Computed values

Compound  Case  Theory  max. Br restoring force [eV/Å]  Br rise at F_max [Å]  Zenith angle of the direction of travel as the ejected Br clears the surface [deg]  Lateral kinetic energy of the Br atom as it clears the surface [eV]  Slab kinetic energy as the Br atom clears the surface [eV]  Largest substrate-atom displacement u_max at the instant the emitted Br gets clear [Å]
initially bare Ge(100), with buckled dimers (p(2×2)), then modified (added HBr: 4.7 per nm²)  recoil ejection of Br from the surface, kick along the outward normal to the Br atom, which has 1 Br-Ge bond to the surface and is outermost, 1.28 nm² cell at 0 K, one trajectory after a recoil of 3.991 eV  r2SCAN molecular dynamics  2.07  0.61  12  0.02  0.25  1.31